First-principles data

reaction 3 MoO2Cl2(g) + 4 N2H4(g) → Mo(s) + 2 MoOCl3(g) + 4 H2(g) + 4 N2(g) + 4 H2O(g) | ωB97M(2) with measured sublimation enthalpies (remark: the same calculation in ωB97M-V missed its lab check) | enthalpy of reaction at 298 K -3.75 eV
reaction Ir(CH2CHCH2)(CO)3(g) + 1/2 O3(g) → Ir(s) + CH2CCH2(g) + 3 CO(g) + 1/2 O2(g) + 1/2 H2O(g) | ωB97M(2) with measured sublimation enthalpies (remark: the same calculation in ωB97M-V missed its lab check) | enthalpy of reaction at 298 K 1.06 eV
reaction Cu(P(CH3)3)Cp(g) + [Al(CH3)2Cl]2(g) → Cu(s) + AlCp(g) + Al(CH3)Cl2(g) + P(CH3)3(g) + 3 CH3(g) | CCSD(T) with measured sublimation enthalpies | enthalpy of reaction at 298 K 7.55 eV
reaction 1/2 [Al(N(CH3)2)3]2(g) + Ni(CH2CHCH2)2(g) → NiAl(s) + 3 CH3NCH2(g) + 2 C2H2(g) + 3/2 H2(g) + 2 CH3(g) | ωB97M(2) with measured sublimation enthalpies and rev-vdW-DF2's formation energy of the solid (remark: the same calculation in ωB97M-V missed its lab check) | enthalpy of reaction at 298 K 10.97 eV
reaction PtF6(g) + 3 chd(g) → Pt(s) + 3 C6H6(g) + 6 HF(g), chd: 1,3-cyclohexadiene | ωB97M-V with measured sublimation enthalpies (remark: this method missed its lab check) | enthalpy of reaction at 298 K -11.98 eV